Calculated properties

C$_{2}$H$_{4}$N$_{2}$O$_{2}$ (P2$_{1}$/c, No. 14) / evGW0@r2SCAN / theoretical minimum vertical band gap 6.699 eV
C$_{12}$H$_{32}$N$_{2}$S$_{9}$ (C2, No. 5) / HSE06+D3(BJ) / theoretical minimum vertical band gap 3.211 eV
GaAlAgLiS$_{4}$ (I$\bar{4}$, No. 82) / hybrid DFT (HSE06) / theoretical minimum vertical band gap 3.627 eV / VRH shear modulus G 23.81 GPa / modulus of elasticity (Hill average) 62.50 GPa / c$_{11}$ 77.12 GPa / c$_{12}$ 40.84 GPa / c$_{13}$ 47.72 GPa
AlInSe$_{3}$ (Cmc2$_{1}$, No. 36), +3% biaxial strain in the (010) plane, other dimensions held / HSE06+D3 / theoretical minimum vertical band gap 1.896 eV / strain energy E$_{s}$ 16.41 meV/atom / half-trace of the in-plane stress tensor (compression negative) 3.241 GPa
C4H7BrINTe2 (Cc) / PBE0-1/3 / theoretical minimum vertical band gap 4.052 eV
CO$_{2}$ (P4$_{2}$/mnm, No. 136) / GW (G0W0 from r2SCAN) / theoretical minimum vertical band gap 11.27 eV
Pb$_{2}$Be$_{2}$SSe$_{3}$ (P3m1, No. 156) / M05-2X / theoretical minimum vertical band gap 3.526 eV
GaB$_{3}$N$_{4}$ (Imm2, No. 44), at 6 GPa / HSE06@PBE / theoretical minimum vertical band gap 3.446 eV